Simulation summary

amorphous Ga-Zn oxide (Ga:Zn = 1:2), Ga atom (bonded to 4 O; 2.45 Å from the defect) at interstitial H (charge +1; as a hydroxyl; nearest metals Ga at 2.2 Å, Ga at 2.4 Å, Zn at 2.5 Å, Zn at 2.7 Å and Zn at 2.9 Å) by HSE06 on r2SCAN geometries (remark: such values missed their lab check; a learned potential made the glass) => ⁷¹Ga C_Q 19.2 MHz
amorphous InGaZnO4 with 6.9 OH per nm², band of the bend of OH bonded to Ga and In (the highest in wavenumber of 4 such; one mode per cell) at the reacting site after the step O-H* + O-WF5* → (O)2WF4* + HF (earlier: WF6 binds at O-H and loses F as HF), 1.2 nm² cell by rev-vdW-DF2 (remark: not checked against measurements; one small patch, and a learned potential made the glass; the product may have lower forms) => IR intensity per cell with the field normal to the surface 3.8 km/mol
a 2-atom Ta cluster on monolayer MoSe2, unreacted with the surface by r2SCAN+rVV10 (remark: this method missed its lab check; rests on an intact structure that is metastable against reacting with the surface; the program warned about an electronic state; the flat form isn't level) => energy difference between heaped or upright and flat-lying structures (former minus latter) 1.19 eV
near-interface O vacancy complexed with 2 H atoms at o-Hf$_{0.5}$Zr$_{0.5}$O$_{2}$(100)/a-SiO$_{2}$, 1.8 Å into the orthorhombic Hf0.5Zr0.5O2 from interface 1 by HISS (remark: one site in one model; not checked against measurements) => total binding energy with respect to 2 isolated H atoms (positive = stable), with the charge state held at +1 3.70 eV, total binding energy with respect to 2 isolated H atoms (positive = stable), with the charge state held at 0 6.04 eV, total binding energy with respect to 2 isolated H atoms (positive = stable), with the charge state held at -1 6.23 eV, total binding energy with respect to 2 isolated H atoms (positive = stable), with the charge state held at -2 6.09 eV, binding energy (positive if bound) relative to 2 free H atoms (Fermi level at the CBM of orthorhombic Hf0.5Zr0.5O2) 6.09 eV
isolated Co adatom on Mo(110) with 25% Ge in the top layer by transition-state theory on RPBE with r2SCAN+rVV10's prefactor (remark: not checked against measurements; the added element's arrangement is assumed; the prefactor is assumed, and may be tenfold off) => per-path rate constant for adatom exchange with a surface atom at 25 °C 610000 s⁻¹, per-path rate constant for adatom exchange with a surface atom at 100 °C 1.3e+07 s⁻¹, per-path rate constant for adatom exchange with a surface atom at 250 °C 4.4e+08 s⁻¹, per-path rate constant for adatom exchange with a surface atom at 400 °C 3.1e+09 s⁻¹
amorphous indium gallium zinc oxide with an atomic ratio of In:Ga:Zn = 2:1:1, In atom (bonded to 6 O; 3.05 Å from the defect) at interstitial H (charge -1; as a hydroxyl; nearest metals Ga at 2.2 Å, Zn at 2.3 Å, In at 2.4 Å, In at 3.0 Å and In at 3.0 Å) by r²SCAN (remark: such values missed their lab check, which had only other elements; a learned potential made the glass; it may ionize in a larger cell; metals trap two of the electrons, and in HSE06 such forms are almost never as stable as charge +1) => ¹¹⁵In quadrupolar coupling constant C_Q -141 MHz, asymmetry parameter of the nuclear quadrupole interaction 0.81
baddeleyite (ZrO$_{2}$), La at the Zr position adjacent to Ti at the Zr position (LaZr–TiZr), charge 0, spin 1/2, about C1 symmetry, nucleus: Zr with 7 O at 2.01 to 2.35 Å, 2.16 Å from the atom with the most spin by r2SCAN on HSE06 geometries (remark: a lower, rearranged state exists) => C$_{Q}$(⁹¹Zr) -24.8 MHz, net unpaired spin inside the atomic Voronoi polyhedron -0.005 electrons
the gas-phase protolysis Sn(CH3)4 + CH3SH → Sn(CH3S)(CH3)3 + CH4 by ωB97X-D3(BJ) => r(Sn–C) of the reacting bond in the first reactant 2.14 Å, Mayer bond index for the Sn-C bond that reacts in the first reactant 1.02, Hirshfeld atomic charge on tin in reactant 1 0.52 e, internuclear distance of the reacting H–S bond in the second reactant 1.34 Å, MBO of the reacting H–S bond in reactant 2 0.98
bare GaAs(110) surface, N atom (bonded to 2 C and Sn, and to Ga of the surface) of intact adsorbed Sn(NMe2)4, coverage 0.74 per nm² by PBEsol ΔSCF on r2SCAN+rVV10 geometries (remark: not checked against measurements; partly dissociated, with a bond stretched by over 18%) => N 1s core-level shift relative to N bonded to 2 C and Sn in gas-phase Sn(NMe2)4 0.28 eV
amorphous In-Ga-Zn oxide (In:Ga:Zn = 5:1:3), Zn atom (neighbours O at 1.99, 2.01, 2.08, 2.11 and 2.20 Å; nearest metal Zn at 2.86 Å), defect-free, quenched sample 5 by LAK ΔSCF on r2SCAN geometries (remark: not checked against measurements; a learned potential made the glass) => Zn 2p binding energy relative to the average for zinc in the defect-free film -0.12 eV
protolytic elimination of H$_{2}$ from SiHI$_{2}$OH + H$_{2}$O to form SiI$_{2}$(OH)$_{2}$ in the gas phase by ωB97X-D3(BJ) => reaction entropy ΔS$_{r}$ (298 K, 1 bar) -27.8 J/(mol K), reaction zero-point energy change ΔE$_{ZPE}$ -15.3 kJ mol⁻¹
hydroxylated (0001) surface of α-Al$_{2}$O$_{3}$ with a bridging OH density of 15.3 nm⁻², O atom (in C4H10AlO4; bonded to C and Al; accepting an H bond from O) of the adsorbed product of the step O-AlMe(OiPr)* + O3 → O-Al(OiPr)(OOOMe)* (earlier: AlMe2(OiPr) monomer binds at O-H and loses Me as CH4), coverage 0.73 per nm² by r2SCAN ΔSCF on r2SCAN+rVV10 geometries (remark: its lab check passed, but had no case like this; the product may have lower forms) => O 1s binding energy (referenced to the vacuum level of the adsorbate-free surface, calibrated to one measured line) 534.73 eV, O 1s chemical shift referenced to the substrate's own O 1s line 0.49 eV, initial-state term of ΔE$_{B}$(O 1s) relative to the substrate line 0.12 eV, relaxation contribution to the O 1s chemical shift with respect to the substrate peak 0.37 eV
near-surface outward diffusion of atomic N in the Al-terminated Al$_{3}$Ti(110) slab, the most weakly bound atom of an adsorbed layer of 10.0 N atoms/nm² (7 per cell), with the others left on the surface, from its most stable site 2.15 to 5 Å deep to that up to 2.15 Å deep by rev-vdW-DF2 (remark: not checked against measurements; the layer reconstructs the surface, and other reconstructions may be lower; a whole plane shifted sideways, so it may depend on the slab's size; the saddle leads to a state with a displaced host atom; not the effective barrier, as the route passes a lower minimum that would trap the atom) => E$_{TS}$ − E$_{IS}$ without zero-point energy 0.79 eV
V_O near the a-Y$_{2}$O$_{3}$/a-SiO$_{2}$ interface, 1.3 Å into the amorphous SiO2 from interface 1, at a site bonded to 2 Si + 1 Y, Fermi level at the VBM of amorphous Y2O3, against O2 molecules by HISS (remark: one site in one model; not checked against measurements) => formation energy of the defect with charge q = 0 6.06 eV
the aqueous equilibrium [VO2(C3H4O4)(H2O)3]⁺ + C3H4O4 ⇌ [VO(C3H3O4)(C3H4O4)(OH)]⁺ + 3 H2O, ligand, in any protonation state: malonate by PBE0-D3(BJ)/SMD//B3LYP-D4 with no outer waters (remark: not checked against measurements, and ωB97M-V/SMD's mean absolute error on binding constants is 9.3 log units) => base-10 logarithm of the equilibrium constant at 25 °C -0.2
amorphous indium gallium zinc oxide with an atomic ratio of In:Ga:Zn = 3:2:1, O atom (neighbours In at 2.10 Å (which has 6 O), Ga at 2.13 Å (5 O), In at 2.17 Å (6 O), In at 2.18 Å (5 O)), defect-free, quenched sample 3, 1 eV broadening, energy scale calibrated to ZnO's measured peak by LAK with a full core hole on r2SCAN geometries (remark: not checked against measurements; a learned potential made the glass) => O K-edge absorption cross section at the 1st of 3 peaks 1.10 Mb, O K-edge absorption cross section at the 2nd of 3 peaks 0.86 Mb, σ$_{abs}$ at the 3rd of 3 O K-edge peaks 0.77 Mb
wurtzite AlN with In on 4.17% of the cation sites and Y on 4.17% of the cation sites, stress-free, one quasi-random Al44In2Y2N48 cell, uniform polarization reversal through the layered hexagonal structure by PBEsol (remark: the same calculation in r2SCAN+rVV10 missed its lab check; real films switch at far lower fields) => intrinsic coercive field from the maximum slope of the switching path, forward 27.3 MV/cm, E$_{c}$ (intrinsic, max. path slope, backward) 26.5 MV/cm
aqueous conversion of [Ce(C3H2O4)2(H2O)4] (square antiprismatic, singlet, ligand bound by 4 carboxyl O) to [Ce(C3H2O4)2(H2O)3] (capped trigonal prismatic, singlet, ligand bound by 4 carboxyl O), balanced by liquid water; ligand, in any protonation state: malonate by r2SCAN-D4/SMD//B3LYP-D4 with no outer waters (remark: not checked against measurements) => standard Gibbs energy change at 25 °C 8.3 kJ mol⁻¹
beta-Si$_{3}$N$_{4}$, interstitial Ta (Ta$_{i}$), net spin 0 μB at charge -1 and 1 μB at charge -2, in a metastable form at charge -1 by HSE06 (remark: one charge is never the lowest (negative U); a lower electronic state was found; the same atoms are lower as another defect) => mass-weighted displacement ΔQ between charge states -1 and -2 1.18 amu^½ Å, peak atomic displacement for the -1/-2 charge-state pair 0.07 Å
amorphous phase of Zr$_{2}$Al$_{2}$O$_{7}$, one H2 molecule, at one cell's bottleneck, centred 1.3 Å from the nearest atom of the undisturbed glass, closest contact H to O 1.61 Å, at the transition state by r2SCAN+rVV10 (remark: a learned potential made the glass; bonds of the glass change; for the intact gas, which may also react with the glass; the gas reacts beyond the saddle) => ω$_{harm}$ of the guest (highest mode, fixed host) 3820 cm^-1, 2nd highest harmonic eigenfrequency of the guest with the glass immobilised 1280 cm^-1, guest harm. vib. freq. (3rd highest, glass fixed) 1080 cm^-1, guest harm. vib. freq. (4th highest, glass fixed) 870 cm^-1, guest harm. vib. freq. (5th highest, glass fixed) 660 cm^-1
MgO (space group Fm-3m, cubic), Ti at the Mg position (TiMg), charge 0, spin 1, about C2h symmetry, nucleus: O with 6 Mg at 2.10 to 2.11 Å, 4.7 Å from the atom with the most spin, mean of 12 alike by HSE06 => ¹⁷O Fermi contact term -0.31 MHz, ¹⁷O dipolar hyperfine coupling T (A∥ = a$_{iso}$ + 2T) -0.12 MHz, ¹⁷O C$_{Q}$ 0.09 MHz, net unpaired spin inside the atomic Voronoi polyhedron 0.001 electrons
3C-SiC (space group F-43m, cubic), Co at the Si position (CoSi), 3C polytype, charge -1, spin 2, about D2d symmetry, nucleus: C with 4 Si at 1.87 to 1.89 Å, 4.77 Å from the atom with the most spin, mean of 8 alike by HSE06 => ¹³C hyperfine tensor eigenvalue with the smallest absolute value 1.88 MHz, ¹³C hyperfine principal value A$_{2}$ (intermediate in magnitude) 1.90 MHz, ¹³C hyperfine tensor eigenvalue with the largest absolute value 3.37 MHz, core-polarization contribution to the ¹³C isotropic hyperfine coupling constant -0.34 MHz
interstitial H near the interface of SiO2 on relaxed Si0.25Ge0.75(001), 8.7 Å into the Si0.25Ge0.75 from interface 1, bonded to 1 Ge + 1 Si at charge +1, bonded to 1 Si at charge -1, Fermi level at the VBM of Si0.25Ge0.75, against H2 molecules by HISS (remark: one site in one model; its depth differs with its charge; not checked against measurements) => formation energy of the defect with charge q = +1 1.01 eV, formation energy of the defect with charge q = -1 2.30 eV
Mo$_{3}$Si (space group Pm-3n, cubic), vacancy-assisted Ga migration, on Mo's site, paired with a vacancy of Mo by optB86b-vdW on r2SCAN geometries (remark: not checked against measurements; an upper bound; activation energies built on it missed their lab check) => activation energy for migration in three dimensions 2.32 eV, E$_{saddle}$,max (solute hops) − E$_{min}$ (solute–vacancy pair) 0.96 eV
amorphous In-Ga-O with In:Ga = 1:5, O atom (bonded to 1 In and 2 Ga; 3.37 Å from the defect) at interstitial H (charge -1; as H on metal; nearest metals Ga at 1.6 Å, In at 2.3 Å, Ga at 3.0 Å, In at 3.1 Å and Ga at 3.2 Å) by LAK on r2SCAN geometries (remark: such values missed their lab check; a learned potential made the glass; usually not the lowest form at this charge) => nuclear quadrupole coupling constant C_Q of ¹⁷O 4.80 MHz
HfO$_{2}$ (polar orthorhombic, No. 29) doped with Sc and W on 12.5% and 6.25% of the cation sites respectively, stress-free, one quasi-random Hf26Sc4W2O64 cell by r²SCAN => orientationally averaged static dielectric constant, clamped cell 23.3, low-frequency dielectric constant along [100], the long axis, at constant strain 19.7, static dielectric constant along b at fixed strain 25.8, static dielectric tensor component ε$_{33}$ at fixed strain, with 3 along the polar axis c 24.4
quartz (SiO$_{2}$) (space group P3$_{2}$21, trigonal), B at the Si position adjacent to interstitial Na (B$_{Si}$–Na$_{i}$), charge -1, spin 1/2, about C1 symmetry, nucleus: Na with 6 O at 2.14 to 2.49 Å, part of the defect, 3.02 Å from the atom with the most spin by DD-PBE0 on HSE06 geometries (remark: this charge is never the stable one) => ²³Na quadrupolar coupling constant C$_{Q}$ -5.43 MHz, net unpaired spin inside the atomic Voronoi polyhedron 0.003 electrons
Ag (space group Fm-3m, cubic), vacancy-assisted K migration, on Ag's site, paired with a vacancy of Ag by optB86b-vdW on r2SCAN geometries (remark: the same calculation in r2SCAN missed its lab check on differences between solutes) => activation energy for diffusion including vacancy formation, thermal equilibrium vacancies 1.20 eV, E$_{a}$ for diffusion at constant c$_{v}$ 0.26 eV
amorphous In-Zn-O with In:Zn = 1:3, O atom (bonded to 1 In and 4 Zn at 2.02 to 2.19 Å), defect-free, quenched sample 5 by LAK on r2SCAN geometries (remark: such values missed their lab check; a learned potential made the glass) => nuclear quadrupole coupling constant C_Q of ¹⁷O -2.92 MHz
C (space group Fd-3m, cubic), O on a lattice site adjacent to Sn on a lattice site (OC–SnC), charge +1, spin 1/2, about Cs symmetry, nucleus: C with 3 C at 1.49 to 1.51 Å, with the most spin by r2SCAN on HSE06 geometries => net unpaired spin inside the atomic Voronoi polyhedron 0.630 electrons
a shorted capacitor of polar (Pca21) HfO2 (001) between Ru(0001) electrodes, 8 cation planes thick, hcp Ru strained to fit the film, abrupt single-domain model, polarization counted from cubic fluorite by TASK on r2SCAN+rVV10 geometries (remark: the same calculation in r2SCAN+rVV10 missed its lab check; the electrode is strained by up to 6.4%; includes any change in the interface's bonding) => ferroelectric modulation of the electron barrier height (polarisation away from minus towards the electrode) -0.56 eV
HF$_{2}$⁻-mediated Si–Si scission of SiH$_{3}$-SiH$_{3}$ (a cluster representing silicon) in aqueous medium, 1 further explicit water, etchant at 1 mol/L, associative path by PBE0-D3(BJ)/SMD//B3LYP-D4 (remark: this method missed its lab check; in ωB97M-V/SMD it lies below a neighboring minimum, so is no barrier from that side; the vibrations don't confirm a saddle; with so few waters the separated reactants lie too high, so the etchant seems too reactive) => G$_{rel}$ of the 1st TS (forming Si–F bond, 25 °C, zero at separated reactants) 64.4 kJ mol⁻¹